Calculated properties

crystal & symmetry & system & theory & remark & result \\
\hline
Nb$_3$Si$_2$ & No. 127 & substitutional platinum impurity at the silicon site, 1 out of 12 & PET-OMat-S (machine-learned potential) & - & substitution energy 0.42 eV \\
Ta$_3$WIr$_4$ & No. 47 & substitutional platinum impurity at the iridium site (next to 4 Ir, 6 Ta and 2 W), 1 out of 16 & r2SCAN & - & density of states within about 0.4 eV of the Fermi level 0.584 states/eV per atom \\
hexagonal InGaO$_3$ & No. 194 & substitutional nickel impurity at the indium site, 1 out of 6 & r2SCAN & doubtful: the cell's symmetry or starting geometry may have kept it from a lower structure & calculated gap between filled and empty levels 0.000 eV \\
SnGe$_4$C (010) & No. 8 & film 5.7 angstroms in thickness & r2SCAN & - & density of states within about 0.2 eV of the Fermi level 0.464 states/eV per atom \\
Na$_3$Cu$_3$P$_2$S$_8$ & No. 1 & - & PBEsol & - & formation energy -0.59 eV per atom \\
Pd2OCl2 & I41/amd & neutral Cl vacancy, 30-atom cell, from the pure elements & LDA & doubtful: it includes the strain energy of another functional's geometry & formation energy 3.05 eV \\
GaAl3PAs3 & Amm2 & neutral Ga-on-P antisite, 64-atom cell & r2SCAN & - & net spin moment of the cell 2 μB; largest spin moment on one atom 0.284 μB \\
Fe$_2$CoNi$_4$ (110) & No. 139 & film 8.7 angstroms in thickness & r2SCAN+rVV10 & - & work function 4.68 eV \\
Au$_5$Sn & No. 155 & - & r2SCAN+SOC & - & density of states within about 0.4 eV of the Fermi level 0.278 states/eV per atom \\
Pt$_2$S$_2$SeTe & No. 10 & neutral vacant selenium site, periodic cell with 24 atoms & optB88-vdW & - & density of states within about 0.4 eV of the Fermi level 0.355 states/eV per atom \\
Li$_2$TlI$_2$Cl & No. 121 & - & HISS & - & calculated band gap 3.93 eV \\
CrB-type scandium monosilicide (100) & - & film 4.0 angstroms in thickness & HSE06 & - & density of states within about 0.2 eV of the Fermi level 0.336 states/eV per atom \\
Pb$_3$Sn$_2$Se$_5$ & - & (010) film, film thickness ~9 Å, {100}-oriented with respect to the parent cubic axes, Mg in place of the outermost Sn & PBEsol & - & ionization potential 4.50 eV \\
YFeF$_6$ (100) & No. 12 & film 10.5 angstroms in thickness & SevenNet-0 (machine-learned potential) & - & surface energy 0.85 J/m² \\
lead dioxide (PbO$_2$) & No. 62 & substitutional rhenium impurity at the lead site, 1 out of 8 & MS0 & - & density of states within about 0.4 eV of the Fermi level 0.085 states/eV per atom \\
Cu$_2$SiS$_3$ & - & (010) film, ~11 Å thick, indexed on the ordered crystal's axes, outermost S replaced by Se & HSEsol & - & calculated band gap 1.05 eV \\